LAK on r2SCAN geometries gives the 96 O atoms in low-density amorphous structure of InGaZnO₄ at 4.75 grams per cubic centimetre (pristine, quenched model 3) (remark: such values missed their lab check; a learned potential made the glass) an overall mean magnitude of the ¹⁷O NMR quadrupolar coupling C_Q of 4.02 MHz, a ¹⁷O QCC C_Q (mean magnitude over the 70 oxygen atoms coordinated to 3 metal centers) of 4.53 MHz and a ¹⁷O QCC C_Q (mean magnitude over the 26 oxygen atoms coordinated to 4 metal centers) of 2.64 MHz.
LAK on r2SCAN geometries gives the 90 O atoms in amorphous multicomponent oxide with In, Ga and Zn cations in a mole ratio of 1:1:2 (pristine, quenched model 3) (remark: such values missed their lab check; a learned potential made the glass) an overall mean magnitude of the ¹⁷O NMR quadrupolar coupling C_Q of 3.09 MHz, a ¹⁷O QCC C_Q (mean magnitude over the 35 oxygen atoms coordinated to 3 metal centers) of 4.15 MHz and a ¹⁷O QCC C_Q (mean magnitude over the 55 oxygen atoms coordinated to 4 metal centers) of 2.41 MHz.